As measured, In0.5Al0.5N (alloy, wurtzite, P63mc) has an optical gap of 2.56 eV (film, sputtered on sapphire, degenerate n-type 10^20-10^21 cm-3, Burstein-Moss shifted). GW (G0W0 from PBE) gives trigonal ordered In0.5Al0.5N (P3m1) a calculated E_gap of 1.7 eV.

DFT (PBE) predicts that the monoclinic K2PbSiTe4(010) surface (C2/m) (4.2 Å thick) has a calculated E_gap of 1.7 eV.